Calculated properties

We ran LAK ΔSCF on r2SCAN geometries on a Zn atom (neighbours O at 1.95, 1.96 and 2.05 Å; H at 1.64 Å; nearest metal Zn at 2.65 Å; 1.64 Å from the defect) at an O vacancy holding two H (charge +2; as one H on metal and a hydroxyl; the missing O was bonded to 1 Ga and 3 Zn; nearest metals Zn at 1.7 Å, Zn at 2.0 Å, Zn at 2.9 Å, Ga at 3.0 Å and Zn at 3.1 Å) in amorphous GaZnO_x (Ga/Zn = 1/2) (remark: not checked against measurements; a learned potential made the glass; includes a lasting rearrangement of the glass; without the cell's charged background, about 0.2 eV higher per unit of positive charge) and found that its zinc 2p core-level binding energy minus its mean value in the film without defects is 0.92 eV.
When a Zn atom (bonded to 4 O at 2.00 to 2.05 Å; bonded to the added O; 5.9 Å into the amorphous InGa3Zn2O8 from the interface) at interstitial O (charge -2; 6.5 Å into the amorphous InGa3Zn2O8 from the interface) in a stack of non-crystalline Al2O3 layer over a non-crystalline InGa3Zn2O8 underlayer is calculated with r2SCAN ΔSCF on HSE06 geometries (remark: atoms' shifts narrowly missed their lab check; one small model of the interface; includes a wider rearrangement of the stack; atoms move off their sites), the Zn 2p core-level shift relative to the same atom in the defect-free structure is -0.36 eV.
We ran r2SCAN ΔSCF on a Zn atom (neighbours O at 1.96, 2.00 and 2.01 Å; H at 1.60 Å; nearest metal Zn at 2.73 Å; 1.6 Å from the defect) at an O vacancy holding one H (charge -1; as H on metal; the missing O was bonded to 1 Ga and 2 Zn; nearest metals Zn at 1.6 Å, Ga at 1.7 Å, Zn at 2.1 Å, Zn at 3.2 Å and Ga at 3.3 Å) in amorphous In-Ga-Zn oxide (In:Ga:Zn = 1:1:2) (remark: not checked against measurements; a learned potential made the glass; it may ionize in a larger cell; metals trap two of the electrons, and in HSE06 such forms are almost never as stable as charge +1; without the cell's charged background, about 0.2 eV higher per unit of positive charge) and found that its zinc 2p core-level binding energy minus its mean value in the film without defects is -0.07 eV.
We ran LAK ΔSCF on r2SCAN geometries on a Zn atom (with a share of the trapped electrons; neighbours O at 1.96 and 2.00 Å; H at 2.09 Å; nearest metal Zn at 2.46 Å; 1.55 Å from the defect) at an O vacancy holding one H (charge -1; as H on metal; the missing O was bonded to 4 Zn; nearest metals Zn at 1.6 Å, Zn at 1.8 Å, Zn at 2.1 Å, Zn at 2.3 Å and Zn at 3.1 Å) in amorphous GaZnO_x (Ga/Zn = 1/5) (remark: not checked against measurements; a learned potential made the glass; it may ionize in a larger cell; metals trap two of the electrons, and in HSE06 such forms are almost never as stable as charge +1; without the cell's charged background, about 0.2 eV higher per unit of positive charge) and found that its zinc 2p core-level binding energy minus its mean value in the film without defects is 0.01 eV.
When a Zn atom (neighbours O at 1.91, 1.98 and 2.06 Å; H at 1.65 Å; nearest metal Zn at 2.69 Å; 1.65 Å from the defect) at an O vacancy holding one H (charge +1; as H on metal; the missing O was bonded to 1 In and 3 Zn; nearest metals Zn at 2.0 Å, Zn at 2.1 Å, In at 2.4 Å, Zn at 2.8 Å and Zn at 3.4 Å) in amorphous InZnO_x (In/Zn = 1/3) is calculated with HSE06 ΔSCF on r2SCAN geometries (remark: not checked against measurements; a learned potential made the glass; without the cell's charged background, about 0.2 eV higher per unit of positive charge), the zinc 2p core-level binding energy minus its mean value in the film without defects is 0.52 eV.
We ran LAK ΔSCF on r2SCAN geometries on a Zn atom (neighbours O at 1.99, 2.00 and 2.06 Å; H at 1.66 Å; nearest metal Zn at 2.91 Å; 1.66 Å from the defect) at an O vacancy with one H 2.2 Å away (charge -1; as H on metal; the missing O was bonded to 2 In and 1 Zn; the metals nearest to the vacant site are Zn at 1.7 Å, In at 1.7 Å, In at 1.9 Å, Zn at 3.1 Å and Zn at 3.5 Å) in amorphous InZnO_x (In/Zn = 1/1) (remark: not checked against measurements; a learned potential made the glass; it may ionize in a larger cell; metals trap two of the electrons, and in HSE06 such forms are almost never as stable as charge +1; without the cell's charged background, about 0.2 eV higher per unit of positive charge) and found that its zinc 2p core-level binding energy minus its mean value in the film without defects is -0.44 eV.
We ran HSE06 ΔSCF on r2SCAN geometries on a Zn atom (neighbours O at 1.94, 1.95 and 2.05 Å; H at 1.76 Å; nearest metal Zn at 2.62 Å; 1.76 Å from the defect) at an O vacancy holding two H (charge +2; as one H on metal and a hydroxyl; the missing O was bonded to 1 Ga and 3 Zn; nearest metals Zn at 1.8 Å, Zn at 1.9 Å, Ga at 2.2 Å, Zn at 2.9 Å and Ga at 3.3 Å) in amorphous In-Ga-Zn oxide (In:Ga:Zn = 1:3:2) (remark: not checked against measurements; a learned potential made the glass; without the cell's charged background, about 0.2 eV higher per unit of positive charge) and found that its zinc 2p core-level binding energy minus its mean value in the film without defects is 0.31 eV.
We ran HSE06 ΔSCF on a Zn atom (bonded to 4 O at 1.95 to 2.19 Å and 1 Cl at 2.38 Å; bonded to the added Cl; 2.2 Å into the amorphous InGaZnO4 from the interface) at an O vacancy with added Cl (charge +1; 3.3 Å into the amorphous InGaZnO4 from the interface) in a stack of non-crystalline SiO2 layer over a non-crystalline InGaZnO4 underlayer (remark: atoms' shifts narrowly missed their lab check; one small model of the interface; includes a wider rearrangement of the stack) and found that its Zn 2p chemical shift from the average binding energy in the bulk-like region of the amorphous InGaZnO4 in the absence of the defect is 0.69 eV.
We ran r2SCAN ΔSCF on a Zn atom (neighbours O at 1.94, 1.98, 2.03 and 2.05 Å; nearest metal Zn at 2.97 Å) in amorphous InZnO_x (In/Zn = 1/2) (quenched structure 5, no defects) (remark: not checked against measurements; a learned potential made the glass) and found that its zinc 2p core-level binding energy minus its mean value in the film without defects is 0.18 eV.
We ran HSE06 ΔSCF on a Zn atom (bonded to 4 O at 1.88 to 2.13 Å; 3.4 Å from the defect's centre; 4.0 Å into the amorphous InGaZn4O7 from the interface) at N on O's site with added H (charge +5; spin moment 1 μB; 6.7 Å into the amorphous InGaZn4O7 from the interface) in a stack of non-crystalline Al2O3 layer over a non-crystalline InGaZn4O7 underlayer (remark: atoms' shifts narrowly missed their lab check; one small model of the interface; the mean of any spin-split line; includes a wider rearrangement of the stack; an unsure alignment; atoms move off their sites) and found that its Zn 2p core-level shift relative to the same atom in the defect-free structure is 1.55 eV.
We ran HSE06 ΔSCF on r2SCAN geometries on a Zn atom (neighbours O at 1.89, 2.02, 2.06 and 2.15 Å; nearest metal Ga at 2.80 Å; 2.44 Å from the defect) at interstitial H (charge +1; as a hydroxyl; nearest metals Zn at 2.4 Å, Zn at 2.5 Å, Zn at 2.5 Å, Ga at 3.0 Å and Zn at 3.0 Å) in amorphous GaZnO_x (Ga/Zn = 1/1) (remark: not checked against measurements; a learned potential made the glass; without the cell's charged background, about 0.2 eV higher per unit of positive charge) and found that its zinc 2p core-level binding energy minus its mean value in the film without defects is 0.58 eV.
When a Zn atom (neighbours O at 1.93, 1.94, 2.00 and 2.00 Å; nearest metal Ga at 3.00 Å) in amorphous In-Ga-Zn-O (In:Ga:Zn = 1:4:1) (quenched structure 4, no defects) is calculated with LAK ΔSCF on r2SCAN geometries (remark: not checked against measurements; a learned potential made the glass), the zinc 2p core-level binding energy minus its mean value in the film without defects is -0.29 eV.
We ran LAK ΔSCF on r2SCAN geometries on a Zn atom (neighbours O at 1.93, 2.03 and 2.32 Å; H at 1.62 Å; nearest metal Zn at 2.79 Å; 1.62 Å from the defect) at interstitial H (charge -1; as H on metal; nearest metals Zn at 1.6 Å, Zn at 1.8 Å, Ga at 2.5 Å, Zn at 3.1 Å and Zn at 3.3 Å) in amorphous In-Ga-Zn-O (In:Ga:Zn = 1:3:6) (remark: not checked against measurements; a learned potential made the glass; usually not the lowest form at this charge; without the cell's charged background, about 0.2 eV higher per unit of positive charge) and found that its zinc 2p core-level binding energy minus its mean value in the film without defects is 0.32 eV.
We ran LAK ΔSCF on r2SCAN geometries on a Zn atom (neighbours O at 1.98, 2.02 and 2.07 Å; H at 1.67 Å; nearest metal Zn at 2.66 Å; 1.67 Å from the defect) at interstitial H (charge -1; as H on metal; nearest metals Zn at 1.7 Å, Zn at 1.7 Å, In at 3.2 Å, In at 3.2 Å and Zn at 3.5 Å) in amorphous In-Ga-Zn-O (In:Ga:Zn = 2:1:2) (remark: not checked against measurements; a learned potential made the glass; usually not the lowest form at this charge; without the cell's charged background, about 0.2 eV higher per unit of positive charge) and found that its zinc 2p core-level binding energy minus its mean value in the film without defects is 0.01 eV.
We ran HSE06 ΔSCF on a Zn atom (bonded to 4 O at 1.92 to 2.08 Å; 3.3 Å from the defect's centre; 1.7 Å into the amorphous InGaZnO4 from the interface) at an O vacancy with added 2 H (charge +4; 1.9 Å into the amorphous InGaZnO4 from the interface) in a stack of amorphous Al2O3 on amorphous InGaZnO4 (remark: atoms' shifts narrowly missed their lab check; one small model of the interface; includes a wider rearrangement of the stack; atoms move off their sites; the passivant doesn't stay bonded at the defect) and found that its Zn 2p core-level shift relative to the same atom in the defect-free structure is 0.77 eV.
When a Zn atom (with a share of the trapped electrons; neighbours O at 1.93, 2.00 and 2.05 Å; nearest metal Zn at 2.43 Å; 4.16 Å from the defect) at interstitial H (charge -1; as a hydroxyl; nearest metals Zn at 2.4 Å, Zn at 2.4 Å, Zn at 2.5 Å, Zn at 2.6 Å and Zn at 2.6 Å) in amorphous InZnO_x (In/Zn = 1/5) is calculated with LAK ΔSCF on r2SCAN geometries (remark: not checked against measurements; a learned potential made the glass; it may ionize in a larger cell; metals trap two of the electrons, and in HSE06 such forms are almost never as stable as charge +1; includes a lasting rearrangement of the glass; without the cell's charged background, about 0.2 eV higher per unit of positive charge), the zinc 2p core-level binding energy minus its mean value in the film without defects is -0.28 eV.
We ran HSE06 ΔSCF on r2SCAN geometries on a Zn atom (neighbours O at 1.94, 2.05, 2.16 and 2.19 Å; H at 1.66 Å; nearest metal In at 3.09 Å; 1.66 Å from the defect) at an O vacancy holding one H (charge -1; as H on metal; the missing O was bonded to 1 In, 1 Ga and 1 Zn; nearest metals Ga at 1.5 Å, In at 1.8 Å, Zn at 2.1 Å, In at 3.6 Å and In at 3.6 Å) in amorphous In-Ga-Zn oxide (In:Ga:Zn = 2:1:1) (remark: not checked against measurements; a learned potential made the glass; it may ionize in a larger cell; metals trap two of the electrons, and in HSE06 such forms are almost never as stable as charge +1; without the cell's charged background, about 0.2 eV higher per unit of positive charge) and found that its zinc 2p core-level binding energy minus its mean value in the film without defects is -0.24 eV.
When a nearest-neighbor H_i–V_Se pair in sphalerite zinc selenide (charge +1, atom: Zn with 3 Se at 2.37 Å, 3.0 Å from the defect) is calculated with HSE06 ΔSCF on r2SCAN geometries (remark: such values missed their lab check, which had only other elements), the change in zinc 2p binding energy from its perfect-crystal value is 0.94 eV.
We ran LAK ΔSCF on r2SCAN geometries on a Zn atom (with a share of the trapped electrons; neighbours O at 2.05, 2.05 and 2.08 Å; nearest metal Ga at 2.59 Å; 1.52 Å from the defect) at an O vacancy with one H 2.4 Å away (charge -1; as H on metal; the missing O was bonded to 1 Ga and 2 Zn; the metals nearest to the vacant site are Zn at 1.5 Å, Ga at 1.6 Å, Zn at 1.6 Å, Zn at 3.5 Å and Ga at 3.6 Å) in low-density a-InGaZnO4 model with ρ = 5.24 g·cm⁻³ (remark: not checked against measurements; a learned potential made the glass; metals trap two of the electrons, and in HSE06 such forms are almost never as stable as charge +1; without the cell's charged background, about 0.2 eV higher per unit of positive charge) and found that its zinc 2p core-level binding energy minus its mean value in the film without defects is -0.06 eV.
When a Zn atom (bonded to 4 O at 1.93 to 2.02 Å; 3.1 Å from the defect's centre; 0.5 Å into the amorphous In3GaZn2O8 from the interface) at an O vacancy with added NH (charge +6; 0.6 Å into the amorphous In3GaZn2O8 from the interface) in a stack of non-crystalline Al2O3 layer over a non-crystalline In3GaZn2O8 underlayer is calculated with r2SCAN ΔSCF on HSE06 geometries (remark: atoms' shifts narrowly missed their lab check; one small model of the interface; includes a wider rearrangement of the stack; an unsure alignment; atoms move off their sites; the passivant doesn't stay bonded at the defect), the Zn 2p chemical shift from the average binding energy in the bulk-like region of the amorphous In3GaZn2O8 in the absence of the defect is 1.87 eV.
When a Zn atom (with a share of the trapped electrons; neighbours O at 1.91, 1.97 and 2.05 Å; nearest metal In at 2.52 Å; 4.36 Å from the defect) at interstitial H (charge -1; as a hydroxyl; nearest metals In at 2.4 Å, In at 2.7 Å, In at 2.7 Å, In at 3.0 Å and Ga at 3.2 Å) in amorphous In-Ga-Zn-O (In:Ga:Zn = 3:1:1) is calculated with LAK ΔSCF on r2SCAN geometries (remark: not checked against measurements; a learned potential made the glass; the structure isn't a minimum in HSE06; it may ionize in a larger cell; metals trap two of the electrons, and in HSE06 such forms are almost never as stable as charge +1; without the cell's charged background, about 0.2 eV higher per unit of positive charge), the zinc 2p core-level binding energy minus its mean value in the film without defects is -0.45 eV.
When Cl on S's site next to a vacancy of Zn in zinc-blende ZnS (F-43m) (charge -1, atom: Zn with 3 S at 2.30 to 2.32 Å and 1 Cl at 2.44 Å, 2.4 Å from the defect) is calculated with HSE06 ΔSCF on r2SCAN geometries (remark: such values missed their lab check, which had only other elements), the change in zinc 2p binding energy from its perfect-crystal value is 0.04 eV.
When the nearest metal to an H on metal at two interstitial H from a split H2 (charge 0) in amorphous InZnO_x (In/Zn = 2/1) is calculated with LAK ΔSCF on r2SCAN geometries (remark: not checked against measurements; a learned potential made the glass), the mean Zn 2p core-level binding-energy shift over 4 Zn sites (relative to the Zn mean in the defect-free film) is 0.18 eV, the Zn 2p BE shift vs. the defect-free film's Zn mean (lowest of 4 Zn sites) is 0.05 eV, the highest Zn 2p core-level shift among 4 Zn sites, relative to the mean Zn 2p binding energy of the defect-free film is 0.43 eV and the 1σ of the Zn 2p CLS (N = 4 sites with Zn as that atom) is 0.17 eV.
We ran LAK ΔSCF on r2SCAN geometries on a Zn atom (neighbours O at 1.90, 1.98 and 2.04 Å; H at 1.72 Å; nearest metal Ga at 2.91 Å; 1.72 Å from the defect) at interstitial H (charge -1; as H on metal; nearest metals Zn at 1.7 Å, Zn at 1.7 Å, Ga at 2.5 Å, Ga at 3.1 Å and Ga at 3.3 Å) in amorphous GaZnO_x (Ga/Zn = 2/1) (remark: not checked against measurements; a learned potential made the glass; usually not the lowest form at this charge; includes a lasting rearrangement of the glass; without the cell's charged background, about 0.2 eV higher per unit of positive charge) and found that its zinc 2p core-level binding energy minus its mean value in the film without defects is 0.11 eV.
When a Zn atom (bonded to 3 O at 1.95 to 2.00 Å; 2.2 Å from the defect's centre; 1.5 Å into the amorphous InGaZn4O7 from the interface) at an O vacancy with added 2 H (charge +4; 0.5 Å into the amorphous InGaZn4O7 from the interface) in a stack of non-crystalline HfO2 layer over a non-crystalline InGaZn4O7 underlayer is calculated with r2SCAN ΔSCF on HSE06 geometries (remark: atoms' shifts narrowly missed their lab check; one small model of the interface; includes a wider rearrangement of the stack; an unsure alignment; atoms move off their sites; the passivant doesn't stay bonded at the defect; the defect has rebonded away from its first site), the Zn 2p chemical shift from the average binding energy in the bulk-like region of the amorphous InGaZn4O7 in the absence of the defect is 0.77 eV.
When a Zn atom (neighbours O at 1.95, 2.01, 2.08, 2.09 and 2.33 Å; nearest metal Zn at 2.83 Å; 3.82 Å from the defect) at interstitial H (charge +1; as a hydroxyl; nearest metals In at 2.6 Å, Zn at 2.7 Å, In at 2.8 Å, In at 2.8 Å and Ga at 2.9 Å) in amorphous In-Ga-Zn-O (In:Ga:Zn = 5:1:6) is calculated with r2SCAN ΔSCF (remark: not checked against measurements; a learned potential made the glass; without the cell's charged background, about 0.2 eV higher per unit of positive charge), the zinc 2p core-level binding energy minus its mean value in the film without defects is 0.19 eV.
We ran LAK ΔSCF on r2SCAN geometries on the metal atom (of those within 4 Å) whose 1s level changes most at an O vacancy (charge +2) in amorphous In-Ga-Zn-O (In:Ga:Zn = 1:1:4) (remark: not checked against measurements; a learned potential made the glass; without the cell's charged background, about 0.2 eV higher per unit of positive charge; some sites include a lasting rearrangement of the glass) and found that its avg. ΔBE(Zn 2p) (13 sites bonded to 3 O, vs. mean Zn BE of the defect-free film) is 0.80 eV.
We ran r2SCAN ΔSCF on Ge on In's site next to Zn on In's site in bixbyite In2O3 (Ia-3) (charge 0, on the In site with 6 O at 2.18 Å and the In site with 6 O at 2.13 to 2.23 Å, atom: Zn with 6 O at 2.03 to 2.55 Å, part of the defect) (remark: such values missed their lab check, which had only other elements) and found that its Zn 2p binding energy minus that of zinc substituting for indium in charge state -1 is 0.54 eV, its Zn 2p initial-state CLS vs. Zn_In (q = -1) is 0.60 eV and its Zn 2p XPS shift due to final-state effects (referenced to zinc substituting for indium in the -1 charge state) is -0.06 eV.
We ran LAK ΔSCF on r2SCAN geometries on a Zn atom (with a share of the trapped electrons; neighbours O at 2.01, 2.04 and 2.14 Å; nearest metal In at 2.67 Å; 4.14 Å from the defect) at an O vacancy holding one H (charge -1; as H on metal; the missing O was bonded to 3 In; nearest metals In at 2.1 Å, In at 2.6 Å, In at 2.6 Å, Ga at 2.6 Å and Ga at 3.1 Å) in amorphous In-Ga-Zn oxide (In:Ga:Zn = 2:1:3) (remark: not checked against measurements; a learned potential made the glass; the structure isn't a minimum in HSE06; it may ionize in a larger cell; metals trap two of the electrons, and in HSE06 such forms are almost never as stable as charge +1; without the cell's charged background, about 0.2 eV higher per unit of positive charge) and found that its zinc 2p core-level binding energy minus its mean value in the film without defects is -0.44 eV.